First-principles data

Compound & Symmetry & Case & Method & Remark & Result \\
\hline
Sc3GaO6 & R3 & - & MACE-MPA-0+D3(BJ) (machine-learned potential) & - & formation energy -3.24 eV per atom \\
zinc tin trioxide & C2/m & (100) slab, 19.0 Å film & PBE+D3 & - & ionization potential 6.02 eV \\
CdHg$_5$SeS$_5$ & Pm & - & Stillinger-Weber (force field) & - & bulk modulus 65 GPa \\
Ga$_3$AlAs$_3$Sb & Pm & Ge-on-Al substitution ($\mathrm{Ge_{Al}}$), 1 in 4 & GGA-PBEsol & doubtful & substitution energy 1.11 eV \\
Au & Im-3m & (110) surface, 4.6 Å film & GGA-PBEsol & - & mean distance to the nearest neighbour 2.803 Å; distance between the film's outermost nuclei 2.286 Å; shortest distance between two atoms 2.803 Å \\
GaAlN$_2$ & Pmn2$_1$ & (100) slab, 7.9 Å film & PET-OMat-S (machine-learned potential) & - & surface energy 1.97 J/m² \\
TiTaC2 & R-3m & W substituting for Ti, 1 in 7 & MACE-MPA-0 (machine-learned potential) & - & substitution energy 1.65 eV \\
HfWCN & P3m1 & neutral H interstitial defect ($\mathrm{H_{i}}$), 36-atom cell, from the pure elements & LAK & doubtful: it includes the strain energy of another functional's geometry & formation energy -0.44 eV \\
Sr$_3$Zn$_6$AsP$_2$Sb$_3$ & P31m & - & GGA-PBEsol & - & density 5.457 g/cm³; mean distance to the nearest neighbour 2.649 Å; lattice constant a 7.427 Å; lattice constant c 7.372 Å; mean distance from As to its 4 nearest neighbours 2.610 Å; mean distance from P to its 4 nearest neighbours 2.514 Å \\
Li$_9$Al$_4$ & P$\bar{1}$ & Ge-on-Al substitution ($\mathrm{Ge_{Al}}$) (site 1 of 2), 1 in 8 & GGA-PBEsol & - & substitution energy -0.73 eV \\
CdZn2Se3 & Imm2 & (010) surface, 6.2 Å film & GGA-PBE & - & mean distance to the nearest neighbour 2.475 Å; distance between the film's outermost nuclei 4.660 Å; shortest distance between two atoms 2.430 Å \\
BiSbTe$_3$ & P2$_1$/m & - & PET-OMAD-S+D3(BJ) (machine-learned potential) & - & volume 30.6 Å³ per atom \\